First-principles data

| crystal | symmetry | theory | width of the hyperbolic region [eV] | average imaginary part of the interband relative permittivity (800–2500 nm) |
|---|---|---|---|---|
| tetragonal Sc3AgAl2 intermetallic | P4/mmm, no. 123 | r²SCAN | 0.00 | 29 |